| crystal | space group | system | theory | remark | result |
|---|---|---|---|---|---|
| amorphous In-Ga-Zn oxide (In:Ga:Zn = 2:3:1) | - | O atom (neighbours Zn at 1.92 Å (which has 4 O), Ga at 2.12 Å (4 O), In at 2.15 Å (6 O), In at 2.25 Å (6 O); 2.8 Å from the defect) at an O vacancy (charge +1; the missing O was bonded to 1 In and 2 Ga; nearest metals Ga at 1.9 Å, In at 2.6 Å, Ga at 2.8 Å, In at 3.2 Å and Ga at 3.5 Å) | r2SCAN | not checked against measurements; a learned potential made the glass; it may ionize in a larger cell; this form is never the stable one in HSE06 | isotropic ¹⁷O hyperfine coupling -86.0 MHz; principal ¹⁷O hyperfine value (smallest in size) -82.0 MHz; principal ¹⁷O hyperfine value (middle in size) -82.0 MHz; principal ¹⁷O hyperfine value (largest in size) -96.0 MHz |
| reaction Ni(CH2CHCH2)(Cp)* → Ni(CH2CCH2)(Cp)* + H* on Si-terminated NiSi2(111) | - | - | rev-vdW-DF2 | this method puts whole depositions too far uphill | reaction energy (each species adsorbed separately) -0.45 eV |
| neutral aqueous hydrolysis of GeCl2(OH)–OGeH3 (a cluster mimicking GeO2) at the Ge–O bond | - | microsolvated by 3 additional waters, in pure water, associative channel | B3LYP-D4/C-PCM | this method missed its lab check | Gibbs energy rise at 25 °C (between the two points that set ωB97M-V's barrier) 32.5 kJ/mol |
| e + NbOBr → Br + NbO+ + 2e (dissociative ionization, gas phase) | - | - | ωB97M-V//ωB97X-D3(BJ) | not checked against measurements | thermochemical threshold energy at 0 K 10.85 eV |
| an adlayer of CH3O on Rh(211) | - | 1.07 nm² cell | rev-vdW-DF2 | - | work function (0.9 per nm²) 4.91 eV; mean Bader charge per adsorbate (0.9 per nm²) -0.40 e; work function (3.7 per nm²) 4.35 eV; mean Bader charge per adsorbate (3.7 per nm²) -0.41 e; work function (5.6 per nm²) 3.94 eV; mean Bader charge per adsorbate (5.6 per nm²) -0.42 e |
| gas-phase ligand exchange MoCp(CO)2(NO) + AlH3 → MoH(CO)2(NO) + AlH2Cp | - | - | PBE0-D3(BJ)//ωB97X-D3(BJ) | not checked against measurements; one step's saddle wasn't found in DFT | transition-state enthalpy at 298 K (relative to the separated reactants, singlet path, step 1 of 2) 21.7 kJ/mol |
| alpha-quartz SiO2 | P3_221 | C–Na defect pair (C_Si–Na_i), charge +1, C1 symmetry, local vibrational mode: the 4th highest of 5, in a phonon gap | r2SCAN | its lab check passed, but had no case like this | harmonic wavenumber 936 cm-1; harmonic wavenumber (¹³C in place of ¹²C at the defect's C) 922 cm-1 |
| bare Ru(0001) | - | Si atom (in C5H16NSi2; bonded to N and 2 C, and to Ru of the surface) of reacted SiMe3(NHSiMe3) (split into C5H16NSi2 (on Ru) and CH3 (on Ru)), coverage 0.99 per nm² | r²SCAN ΔSCF on r²SCAN+rVV10 geometries | not checked against measurements; other products may be lower | core-level Si 2p3/2 binding-energy shift (relative to Si bonded to N and 3 C in gaseous SiMe3(NHSiMe3), after adding the adsorbate-free surface's work function) -0.73 eV; initial-state part of the Si 2p3/2 shift (relative to Si bonded to N and 3 C in gaseous SiMe3(NHSiMe3), after adding the adsorbate-free surface's work function) 1.87 eV; final-state (screening) part of the Si 2p3/2 shift (relative to Si bonded to N and 3 C in gaseous SiMe3(NHSiMe3), after adding the adsorbate-free surface's work function) -2.60 eV |